DFT results

compound & method & remark & surface reaction energy ΔE, each adsorbate in its own cell [eV] \\
\hline
the reaction AlH2* + NiCl2* → AlH2Cl* + NiCl* on Al-terminated NiAl(100) & optB88-vdW//rev-vdW-DF2 & this method puts whole depositions too far uphill & 0.03 \\